Simulation summary

| compound | space group | case | method | remark | result |
|---|---|---|---|---|---|
| c-indium sesquioxide | - | substitutional mercury on the indium site, charge-state-specific ground-state geometry | hybrid DFT (HSE06) | not checked against measurements | defect relaxation volume for q = 0 4.5 Å^3 |
| o-hafnium dioxide | #29 | fluorine–vacancy defect pair ($\mathrm{F_{O}}$–$\mathrm{V_{Hf}}$), charge-state-specific ground-state geometry | DD-r2SCAN | not checked against measurements | relaxation volume (charge state -3, electron reservoir at the VBM) 7.5 Å^3; relaxation volume for q = -3, E$_{F}$ at the CBM 2.0 Å^3; gradient of formation energy against tensile biaxial strain, (001) plane, charge -3, p-type limit (E$_{F}$ at VBM) -91 meV/%; dE^f/dε under [100] uniaxial tension, charge state -3, E$_{F}$ = E$_{V}$ 18 meV/% |
| α-aluminium oxide | #167 | carbon–nitrogen defect pair ($\mathrm{C_{Al}}$–$\mathrm{N_{O}}$), charge-state-specific ground-state geometry | hybrid DFT (HSE06) | not checked against measurements | relaxation volume (charge state -2, electron reservoir at the VBM) 11.0 Å^3; relaxation volume for q = -2, E$_{F}$ at the CBM -5.4 Å^3; gradient of formation energy against tensile biaxial strain, (001) plane, charge -2, p-type limit (E$_{F}$ at VBM) -418 meV/%; rate of change of the formation energy with uniaxial-stress tensile strain along [100], q = -2, Fermi energy at the valence band edge, lowest value over orientations -180 meV/%; strain coefficient of the formation energy (tension positive) for uniaxial loading along [100] with free lateral relaxation, most positive over orientations, charge -2, Fermi level at E$_{V}$ -86 meV/% |
| α-quartz silicon dioxide | - | substitutional technetium on the silicon site, charge-state-specific ground-state geometry | hybrid DFT (HSE06) | not checked against measurements | relaxation volume (charge state -1, electron reservoir at the VBM) 32.7 Å^3; relaxation volume for q = -1, E$_{F}$ at the CBM 15.9 Å^3 |
| hexagonal lanthanum(III) oxide | #164 | silicon–oxygen defect pair ($\mathrm{Si_{La}}$–$\mathrm{O_{i}}$), charge-state-specific ground-state geometry | hybrid DFT (HSE06) | not checked against measurements | relaxation volume (charge state +2, electron reservoir at the VBM) 10.4 Å^3; relaxation volume for q = +2, E$_{F}$ at the CBM 12.0 Å^3 |
| Al$_{3}$Zr$_{4}$ | #191 | native aluminum interstitial, (Al-Al)_Al dumbbell interstitial, ~⟨112⟩ orientation | DFT (r2SCAN) | - | ΔV$_{rel}$, 112-site supercell 23.4 Å^3 |
| beta-gallia | #12 | hydrogen in an interstitial position, charge-state-specific ground-state geometry | DD-r2SCAN | not checked against measurements | relaxation volume (charge state +1, electron reservoir at the VBM) 2.7 Å^3; relaxation volume for q = +1, E$_{F}$ at the CBM 9.9 Å^3; gradient of formation energy against tensile biaxial strain, (001) plane, charge +1, p-type limit (E$_{F}$ at VBM) -26 meV/%; dE^f/dε under [100] uniaxial tension, charge state +1, E$_{F}$ = E$_{V}$ -14 meV/% |
| InGaZnO$_{4}$ (IGZO) | #10 | substitutional chromium on the gallium site, cation-ordered cell, minimum-energy defect configuration for every charge state | DD-r2SCAN | not checked against measurements | relaxation volume (charge state +2, electron reservoir at the VBM) 4.4 Å^3; relaxation volume for q = +2, E$_{F}$ at the CBM 11.8 Å^3 |
| MgO | Fm-3m | F on O's site next to Na on Mg's site, in its lowest form at each charge | DD-r2SCAN | not checked against measurements | defect relaxation volume for q = 0 5.1 Å^3; biaxial strain coefficient of the defect formation energy ((001) plane, tensile positive), lowest value over all orientations, charge state 0 -107 meV/%; max. slope of formation energy vs. (001) biaxial tensile strain across orientational variants of the defect, charge 0 -68 meV/%; lowest slope of formation energy vs. tensile strain among defect orientations, uniaxial stress along [110], charge 0 -50 meV/%; strain derivative of the defect formation energy for uniaxial stress along [110] (tensile strain positive), charge state 0, maximum over defect orientations -32 meV/% |
| diamond cubic Si | Fd-3m | Zn on Si's site next to interstitial O, in its lowest form at each charge | DFT (r2SCAN) | - | relaxation volume (charge state -1, electron reservoir at the VBM) 12.3 Å^3; relaxation volume for q = -1, E$_{F}$ at the CBM 15.1 Å^3; lowest (most negative or least positive) strain derivative of the formation energy among defect orientations, (001) biaxial tension, charge state -1, Fermi level at the valence band maximum -116 meV/%; largest (most positive) strain derivative of the formation energy among defect orientations, (001) biaxial tension, charge state -1, Fermi level at the valence band maximum -49 meV/%; rate of change of the formation energy with uniaxial-stress tensile strain along [110], q = -1, Fermi energy at the valence band edge, lowest value over orientations -113 meV/%; strain coefficient of the formation energy (tension positive) for uniaxial loading along [110] with free lateral relaxation, most positive over orientations, charge -1, Fermi level at E$_{V}$ 4 meV/% |
| AlN (aluminum nitride) | - | gallium–vacancy defect pair ($\mathrm{Ga_{Al}}$–$\mathrm{V_{N}}$), charge-state-specific ground-state geometry | DD-r2SCAN | not checked against measurements | relaxation volume (charge state +1, electron reservoir at the VBM) 0.7 Å^3; relaxation volume for q = +1, E$_{F}$ at the CBM 7.7 Å^3; gradient of formation energy against tensile biaxial strain, (001) plane, charge +1, p-type limit (E$_{F}$ at VBM) 102 meV/%; rate of change of the formation energy with uniaxial-stress tensile strain along [100], q = +1, Fermi energy at the valence band edge, lowest value over orientations 23 meV/%; strain coefficient of the formation energy (tension positive) for uniaxial loading along [100] with free lateral relaxation, most positive over orientations, charge +1, Fermi level at E$_{V}$ 43 meV/% |
| AlAs (aluminum arsenide) | - | silicon–hydrogen defect pair ($\mathrm{Si_{Al}}$–$\mathrm{H_{i}}$), charge-state-specific ground-state geometry | DFT (r2SCAN) | the pair may not be bound; not checked against measurements | relaxation volume (charge state +2, electron reservoir at the VBM) 7.5 Å^3; relaxation volume for q = +2, E$_{F}$ at the CBM 1.2 Å^3; lowest (most negative or least positive) strain derivative of the formation energy among defect orientations, (001) biaxial tension, charge state +2, Fermi level at the valence band maximum -52 meV/%; largest (most positive) strain derivative of the formation energy among defect orientations, (001) biaxial tension, charge state +2, Fermi level at the valence band maximum -29 meV/%; rate of change of the formation energy with uniaxial-stress tensile strain along [110], q = +2, Fermi energy at the valence band edge, lowest value over orientations -42 meV/%; strain coefficient of the formation energy (tension positive) for uniaxial loading along [110] with free lateral relaxation, most positive over orientations, charge +2, Fermi level at E$_{V}$ -7 meV/% |
| baddeleyite (zirconium oxide) | - | substitutional selenium on the oxygen site, charge-state-specific ground-state geometry | hybrid DFT (HSE06) | not checked against measurements | defect relaxation volume for q = 0 6.2 Å^3; rate of change of formation energy with (001) in-plane biaxial tensile strain at charge 0 -347 meV/%; dE_f/dε (uniaxial stress ∥ [100], tensile ε > 0, q = 0) -20 meV/% |
| AlSc | #221 | native scandium interstitial, (Sc-Sc)_Sc dumbbell interstitial, ~⟨101⟩ orientation | DFT (r2SCAN) | - | ΔV$_{rel}$, 108-site supercell 34.3 Å^3; QTAIM charge of the Sc interstitial atom 0.72 e; magnetic moment of the scandium interstitial 0.23 Bohr magnetons |
| GaP (gallium(III) phosphide) | - | substitutional titanium on the gallium site, charge-state-specific ground-state geometry | DFT (r2SCAN) | not checked against measurements | relaxation volume (charge state +1, electron reservoir at the VBM) 6.1 Å^3; relaxation volume for q = +1, E$_{F}$ at the CBM 3.0 Å^3; gradient of formation energy against tensile biaxial strain, (001) plane, charge +1, p-type limit (E$_{F}$ at VBM) -38 meV/%; dE^f/dε under [110] uniaxial tension, charge state +1, E$_{F}$ = E$_{V}$ -19 meV/% |
| rutile stannic oxide | #136 | substitutional zinc on the tin site, charge-state-specific ground-state geometry | HSEsol | not checked against measurements | relaxation volume (charge state -1, electron reservoir at the VBM) 2.4 Å^3; relaxation volume for q = -1, E$_{F}$ at the CBM -6.2 Å^3 |
| Mo (molybdenum) | #229 | substitutional antimony | DFT (r2SCAN) | - | ΔV$_{rel}$, 216-site supercell 3.9 Å^3; distance from the point-defect atom to the closest molybdenum atom 2.80 Å; Bader net charge of the antimony atom forming the defect -0.50 e |
| Al$_{3}$Sc (scandium trialuminide) | #221 | hydrogen in an interstitial position | DFT (r2SCAN) | another form has nearly the same energy | ΔV$_{rel}$, 216-site supercell 2.9 Å^3; distance from the point-defect atom to the closest aluminum atom 1.82 Å; Bader net charge of the hydrogen atom forming the defect -1.11 e |
| RuSi (ruthenium monosilicide) | #221 | substitutional copper on the silicon site | DFT (r2SCAN) | - | ΔV$_{rel}$, 216-site supercell -1.2 Å^3; distance from the point-defect atom to the closest ruthenium atom 2.59 Å; Bader net charge of the copper atom forming the defect 0.20 e |
| zinc-blende SiGe | - | zinc in an interstitial position, chemically ordered alloy, most stable configuration at every charge state | DFT (r2SCAN) | not checked against measurements | relaxation volume (charge state +1, electron reservoir at the VBM) 13.4 Å^3; relaxation volume for q = +1, E$_{F}$ at the CBM 10.5 Å^3; gradient of formation energy against tensile biaxial strain, (001) plane, charge +1, p-type limit (E$_{F}$ at VBM) -91 meV/%; dE^f/dε under [110] uniaxial tension, charge state +1, E$_{F}$ = E$_{V}$ -44 meV/% |
| rhombohedral lanthanum aluminum oxide | - | lanthanum–oxygen divacancy ($\mathrm{V_{La}}$–$\mathrm{V_{O}}$), charge-state-specific ground-state geometry | HSEsol | rough, as the host's stress is far from linear; not checked against measurements | defect relaxation volume for q = 0 -0.6 Å^3 |
| rock-salt TiC | Fm-3m | O on C's site next to a vacancy of C, in the lowest form on its migration path | DFT-PBEsol | a rival form or path lies close; not checked against measurements | relaxation volume 0.0 Å^3 |
| beta-silicon nitride | - | substitutional carbon on the nitrogen site, charge-state-specific ground-state geometry | DD-r2SCAN | not checked against measurements | relaxation volume (charge state -1, electron reservoir at the VBM) 3.7 Å^3; relaxation volume for q = -1, E$_{F}$ at the CBM 1.4 Å^3; gradient of formation energy against tensile biaxial strain, (001) plane, charge -1, p-type limit (E$_{F}$ at VBM) -64 meV/%; rate of change of the formation energy with uniaxial-stress tensile strain along [100], q = -1, Fermi energy at the valence band edge, lowest value over orientations -50 meV/%; strain coefficient of the formation energy (tension positive) for uniaxial loading along [100] with free lateral relaxation, most positive over orientations, charge -1, Fermi level at E$_{V}$ 43 meV/% |
| diamond-cubic Ge | Fd-3m | interstitial F, in the lowest form on its migration path | DFT-PBEsol | the same calculation in r2SCAN missed its lab check | relaxation volume (charge state -1, electron reservoir at the VBM) 5.9 Å^3; relaxation volume for q = -1, E$_{F}$ at the CBM -1.2 Å^3 |